SnS2 (R-3m): calculated and measured properties

Lattice constant c
- calculated, r2SCAN+rVV10: 53.67 Å
- calculated, HSE06+D3: 54.93 Å
- calculated, r2SCAN+D3(BJ): 53.57 Å
- calculated, rVV10: 52.55 Å
- experiment: 53.118 Å (18R)
- experiment: 53 Å (rhombohedral R-3m)

Lattice constant a
- calculated, HSE06+D3: 3.648 Å
- calculated, r2SCAN+rVV10: 3.662 Å
- calculated, r2SCAN+D3(BJ): 3.659 Å
- calculated, rVV10: 3.741 Å
- experiment: 3.64 Å (rhombohedral R-3m)